First-principles data

HSE06 on r2SCAN geometries predicts that a Zn atom (bonded to 4 O; 3.70 Å from the defect) at an O vacancy (charge 0; the missing O was bonded to 1 Ga and 2 Zn; nearest metals Ga at 1.5 Å, Zn at 1.5 Å, Zn at 1.8 Å, Ga at 3.1 Å and Zn at 3.2 Å) in a-GaZnO (Ga:Zn = 1:5) (remark: such values missed their lab check; a learned potential made the glass) has a ⁶⁷Zn C_Q of 31.7 MHz.